crystal	space group	system	theory	remark	result
gas-phase reaction Cu(iPr-amd) → CuH + CH3CH(CH3)NC(CH3)NC(CH3)CH3	-	iPr-amd: N,N'-diisopropylacetamidinate	transition-state theory on ωB97M(2)//PBE0-D3(BJ) with Lindemann falloff	the same calculation in ωB97M-V missed its lab check on main-group rates; the saddle lies below the separated products	log10 of the rate constant in s⁻¹ at 300 °C in 100 Pa of N2 5.1
MoF6 adsorbed on Si-terminated tetragonal MoSi2(112) precovered with 9.7 F per nm²	-	1.24 nm² cell	rev-vdW-DF2	this method missed its lab check on clean surfaces; the surface itself rearranges; the layer rearranges into a higher form than its reference, and a lower one may exist; an adsorbed state may be short-lived; a ligand has nearly left the adsorbed molecule; may include a further rebuilding of the surface	change in adsorbate binding energy from the clean surface (positive = weakened, negative = strengthened) 1.71 eV
alpha-quartz SiO2	-	oxygen vacancy paired with sulfur incorporated on the oxygen sublattice, total magnetic moment 1 μB for q = -1 and 0 μB for q = -2, metastable configuration at q = -1	DD-r²SCAN + one-dimensional multiphonon theory with HSE06 coupling	the same atoms are lower as another defect; it has rearranged away from the named sites; one vibration describes it poorly; the carrier changes its orbital on the way; the repulsion is overstated; such values missed their lab check badly, and real capture can be far faster	electron capture cross section by direct multiphonon emission at 300 K for the defect in charge state -1 3.4e-22 cm²
zinc-blende AlP	F-43m, no. 216	relaxation time approximation (RTA), T = 300 K	PBEsol (partly with r²SCAN force constants) + Boltzmann transport (3- and 4-phonon and isotope scattering)	-	frequency at which the cumulative κ_L reaches 10% of its total 0.86 THz; frequency at which the cumulative κ_L reaches 50% of its total 2.7 THz; frequency at which the cumulative κ_L reaches 90% of its total 5.6 THz
CaSi2	R-3m, no. 166	random vacancies on the Si sublattice, Si-site fraction 9%, overall site fraction 6.1/100, no phonons, direction-averaged	LDA + Kubo-Greenwood on PBEsol geometries	not checked against measurements; over 15% unsure, as the sampled cells differ; the true value may be far higher, owing to localization; functionals differ widely on it	ρ_res 304 uOhm cm; residual resistivity per unit defect concentration 50 μΩ cm per % of sites
an antiparallel bilayer of MoSe2 on WSe2 in AbA BaB stacking	-	sites lettered from the bottom, anions in capitals, strained to a common lattice, doped by two symmetric gates, carriers at 300 K, atoms held fixed	rev-vdW-DF2 with spin-orbit coupling	not checked against measurements	fraction of free carriers localised on layer 1 from the bottom at an electron concentration of 0.3×10¹³ cm⁻² 0.36; fraction of free carriers localised on layer 2 from the bottom at an electron concentration of 0.3×10¹³ cm⁻² 0.64; fraction of free carriers localised on layer 1 from the bottom at an electron concentration of 1×10¹³ cm⁻² 0.36; fraction of free carriers localised on layer 2 from the bottom at an electron concentration of 1×10¹³ cm⁻² 0.64; fraction of free carriers localised on layer 1 from the bottom at an electron concentration of 3×10¹³ cm⁻² 0.38; fraction of free carriers localised on layer 2 from the bottom at an electron concentration of 3×10¹³ cm⁻² 0.62
reduced-density amorphous InGaZnO4 (ρ = 4.75 g cm⁻³)	-	Ga atom (bonded to 4 O; 3.01 Å from the defect) at an O vacancy holding two H (charge 0; as two H on metals; the missing O was bonded to 2 In, 1 Ga and 1 Zn; nearest metals In at 2.0 Å, Ga at 2.3 Å, In at 2.5 Å, Zn at 2.5 Å and Zn at 3.4 Å)	r2SCAN	not checked against measurements; a learned potential made the glass; with the core hole its sign may differ	initial-state Ga 1s core-level binding energy shift relative to the Ga average in the defect-free film 0.25 eV; initial-state Ga 1s core-level shift (CLS) from the same atom's binding energy in the pristine structure 0.01 eV
elementary step W((CH3)3CN)(ads) → W(ads) + (CH3)3CN(ads) on the W(110) surface	-	-	RPBE//rev-vdW-DF2	this method puts whole depositions too far uphill; a bond is so stretched that an adsorbate may be little more than its pieces; a ligand is bound by another atom than usual	reaction energy for separately adsorbed reactants and products -0.30 eV
gas-phase reaction Si(OEt)4 + NH3 → Si(NH2)(OEt)3 + EtOH	-	-	transition-state theory on r²SCAN-D4//PBE0-D3(BJ)	not checked against measurements; the barrier from the reactants' complex may be much higher	log10 of the pseudo-first-order rate constant in s⁻¹ at 100 Pa of co-reactant and 200 °C -10.2; log10 of the pseudo-first-order rate constant in s⁻¹ at 100 Pa of co-reactant and 300 °C -8.0; log10 of the pseudo-first-order rate constant in s⁻¹ at 100 Pa of co-reactant and 400 °C -6.5
m-HfO2	-	rhodium at an interstitial site, μ_tot(q = +2) = 1 μB, μ_tot(q = +1) = 0 μB	DD-r²SCAN	such values missed their lab check	reorganisation energy λ for q = +2, starting at the q = +1 equilibrium geometry 0.94 eV; HR factor, q = +2, starting at the q = +1 geometry 25; effective phonon frequency ħΩ for charge state +2 in the +2/+1 configuration coordinate diagram 30 meV; reorganisation energy λ for q = +1, starting at the q = +2 equilibrium geometry 1.00 eV; HR factor, q = +1, starting at the q = +2 geometry 26; effective phonon frequency ħΩ for charge state +1 in the +2/+1 configuration coordinate diagram 32 meV
beta-Si3N4	P6_3/m, no. 176	selenium incorporated on the nitrogen sublattice, N site with 3 Si ligands, mean bond length 1.74 Å, net spin moment 1 μB when the charge is -2 and 0 μB when it is -3	HISS	it has rearranged away from the named sites; one charge is never the lowest (negative U); such values missed their lab check	reorganisation energy λ for q = -2, starting at the q = -3 equilibrium geometry 1.56 eV; reorganisation energy λ for q = -3, starting at the q = -2 equilibrium geometry 1.15 eV
gaseous NFCl	-	name: chlorofluoronitrogen	ωB97M-V//ωB97X-D3(BJ)	not checked against measurements; a ground state's spin is unsure	adiabatic electron affinity EA_ad (anion fragments into a weakly bound complex) 1.65 eV
DMATMS adsorbed on the bare Ru(0001) surface	-	adsorbed as the whole molecule, 0.99 per square nanometre	rev-vdW-DF2	the same calculation in r2SCAN+rVV10 missed its lab check	E_ads (negative for stable adsorption) -1.15 eV
aqueous cleavage of the Si-O bond of Si(OSi(OH)3)2(OH)-OSi(OH)3 (a cluster model of SiO2) by acid hydrolysis with H3O⁺	-	3 added explicit waters, c(etchant) = 1 mol/L, direct no-adduct path instead of the lowest path located	ωB97M-V/C-PCM//B3LYP-D4	this method missed its lab check; probably too high, as the hydronium must stay beside the bond	free energy of activation ΔG_act (25 °C, max. rise from reactants or any prior minimum) 100.2 kJ mol⁻¹
gaseous Al(OSiMe3)3	-	-	PBE0-D3(BJ)	-	r(Al-O) between the central atom and the ligand 1.676 angstrom; intrinsic atomic orbital charge on the central Al 1.47 e; QTAIM charge on the central Al 2.54 e
an adlayer of CN on Si/Ti-terminated Ti5Si3(0001)	-	1.44 nm² cell	rev-vdW-DF2	not checked against measurements; the surface itself rearranges; the program warned about an electronic state	mean formation energy per adsorbate at 5.6 per nm², referenced to CH4(g), NH3(g) and H2(g) 1.52 eV; mean formation energy per adsorbate at 11.1 per nm², referenced to CH4(g), NH3(g) and H2(g) 2.15 eV
monoclinic HfO2(001) on amorphous SiO2	-	O atom (bonded to 1 Si at 1.66 Å and 2 Hf at 2.18 to 2.26 Å; 2.1 Å from the defect's centre; 0.1 Å into the amorphous SiO2 from the interface) at an O vacancy (charge +2; 0.5 Å into the monoclinic HfO2 from the interface) in a stack	PBEsol ΔSCF on HSE06 geometries	atoms' shifts narrowly missed their lab check; one small model of the interface; atoms move off their sites; includes this model's interface dipole	ΔE_B(O 1s) relative to the average inside defect-free monoclinic HfO2 1.75 eV; initial-state binding-energy shift ΔE_init of O 1s w.r.t. the interior average of pristine monoclinic-phase HfO2 1.12 eV; final-state (screening) contribution to the O 1s binding-energy shift with respect to the mean peak position inside the monoclinic HfO2 without the defect 0.63 eV
bare Si(100) p(2×2) surface with tilted dimers	-	surface Si atom (bonded to 3 Si, and to C of the adsorbate; 0.2 Å below the adsorbate-free surface's top heavy atom) beside reacted GaEt3 (split into C4H10Ga (on Si) and C2H5 (on Si)), areal coverage of 0.85 per square nanometer	r²SCAN ΔSCF on r²SCAN+rVV10 geometries	its lab check passed, but had no case like this; other products may be lower	Si 2p3/2 core-electron binding energy (CEBE) from the adsorbate-free substrate's vacuum level on a scale anchored to one measured line 104.60 eV; ΔE_B(Si 2p3/2) relative to the substrate line 0.36 eV; initial-state contribution to the Si 2p3/2 core-level shift relative to the substrate peak 0.18 eV; final-state relaxation term in BE(Si 2p3/2) − BE(substrate Si 2p3/2) 0.18 eV
Mo	Im-3m, no. 229	Sn_Mo at the (112) CTB	r2SCAN	-	net atomic charge of Sn from Bader analysis, site nearest the fault plane -0.24 e; nearest-neighbor distance of Sn on the site nearest the fault plane 2.801 angstrom; Bader charge on Sn in the bulk-like region far from the fault -0.22 e; Sn nearest-neighbour distance far from the fault plane 2.801 angstrom; V_rel (far from the fault) 4.0 Å3
reaction ZrCl(NH2)(g) → Zr(NH2)(g) + Cl(g)	-	-	ωB97M-V//ωB97X-D3(BJ)	not checked against measurements; a ground state's spin is unsure	bond dissociation energy D_0 5.13 eV
a shorted capacitor of polar (Pca21) HfO2 (001) between N-ended ZrN(111) electrodes	-	8 cation planes thick, rock-salt ZrN strained to fit the film, abrupt single-domain model, polarization counted from cubic fluorite, at the interface that the polarization points toward	r²SCAN+rVV10	not checked against measurements; the electrode is strained by up to 6.9%; an electrode reconstructed	N_contacts/A for Hf(film)–Zr(electrode) 22.9 per nm²; shortest Hf(film)–Zr(electrode) distance 3.08 angstrom; average contact length d_avg from hafnium in the film to zirconium in the electrode 3.52 angstrom
the gas-phase dissociation GaHFCl → GaFCl + H	-	-	B2GP-PLYP-D3(BJ)//ωB97X-D3(BJ)	not checked against measurements	bond dissociation energy D_0 3.26 eV
gaseous RhCp(CO)	-	name: carbonyl(cyclopentadienyl)rhodium	binary-encounter-Bethe (BEB) theory on Hartree-Fock orbitals with an ωB97M-V threshold	not checked against measurements; Hartree-Fock's electronic state may differ from DFT's; a ground state's spin is unsure	total electron impact ionisation cross-section at 8 eV 0.260 Å²; total electron impact ionisation cross-section at 10 eV 0.856 Å²; total electron impact ionisation cross-section at 12 eV 1.79 Å²; total electron impact ionisation cross-section at 15 eV 3.54 Å²; total electron impact ionisation cross-section at 20 eV 7.07 Å²; total electron impact ionisation cross-section at 30 eV 12.7 Å²
TaReSi	Ima2	r2SCAN structure, axes c < a < b	PBEsol + Boltzmann transport with a constant relaxation time	the same calculation in r2SCAN missed its lab check on Hall coefficients for a constant mean free path	ordinary R_H at 295 K (H ∥ a, low-field limit, negative if electron-like) 10.4 ×10⁻¹⁰ m³/C; ordinary R_H at 295 K (H ∥ b, low-field limit, negative if electron-like) -13.1 ×10⁻¹⁰ m³/C; low-field ordinary R_H (295 K, H ∥ c) 2.10 ×10⁻¹⁰ m³/C; orientationally averaged weak-field ordinary Hall coefficient at 295 K -0.217 ×10⁻¹⁰ m³/C